1. single Ti adatom at a type-A step edge (square microfacet) of Co(0001): RPBE d_NN(Co) at the step foot 2.36 Å, Bader atomic charge at the step foot 1.04 e, magnitude of the Hirshfeld spin moment at the step's foot 1.13 μB